First-principles data

According to PBEsol+DMFT, C₃Cr₂Hf₂ in R3m has a largest lasting moment of a d shell in the paramagnet of 0.348 μB and a largest instantaneous moment of a d shell of 1.969 μB. According to PBEsol+DMFT, Ag substituting for Ni in MnNi2Al4 in R-3m (1 in 8) has a largest lasting moment of a d shell in the paramagnet of 1.917 μB and a largest instantaneous moment of a d shell of 2.536 μB.